Calculated properties

| crystal | symmetry | theory | remark | energy of mixing from RbGaGeBr6 and RbGaGeCl6 in the P312 structure [meV/atom] |
|---|---|---|---|---|
| RbGaGeBr5Cl | P1 | DFT-PBEsol | doubtful: the cell and its end members may not have kept one structure | -0.035 |